DFT results

r2SCAN+rVV10 gives SiH3(NiPr2)-adsorbed hydroxylated wurtzite ZnO(0001) slab with 5.6 bridging OH/nm² (molecular adsorption, coverage 0.92 nm⁻²) (remark: the slab has an unscreened polarization field; at best metastable, as a reacted form is lower in r2SCAN+rVV10; a bond of the surface opens) a shortest bond from adsorbate H to surface Zn of 1.69 Å, a shortest bond from adsorbate Si to surface O of 1.70 Å, a largest change in Si-H bond length on adsorption of 0.255 Å, a largest change in Si-N bond length on adsorption of 0.030 Å and a largest change in C-N bond length on adsorption of 0.012 Å.